Within r²SCAN, W_Ga + H near the interface of amorphous Al2O3 on amorphous InGa3Zn2O8 (distance from interface 1 into the amorphous InGa3Zn2O8: 0.6 Å) (remark: one site in one model; a metastable level in HSE06; the glass itself may hold the carrier; the passivant doesn't stay bonded at the defect; the same calculation in HSE06 missed its lab check) is found to have an ε(+3/+2) − E_VBM, a-InGa3Zn2O8 of 1.53 eV.
interstitial hydrogen near the interface between amorphous HfO2 and the underlying amorphous InGa3Zn2O8 (within amorphous HfO2, 3.8 Å off interface 2, attached to 1 O in charge state q = +1, to 3 Hf in charge state q = -1) was studied in TASK (remark: one site in one model; one charge is only metastable; includes a wider rearrangement of the stack; the same calculation in HSE06 missed its lab check), where its ε(+1/-1) − E_VBM, a-InGa3Zn2O8 equals 2.94 eV.